A silver substitutional on zinc in wurtzite ZnO (P6_3mc, hexagonal) (in the q = -1 charge state) was studied in GGA-PBEsol (remark: rough, as an atom is too loosely held to be harmonic), where its bond-stretching force constant k between Ag and its nearest O neighbor equals 3.6 eV/Å² and its radial force constant k_r between Ag and each of the 2nd to 4th closest neighbouring O atoms equals 3.2 eV/Å².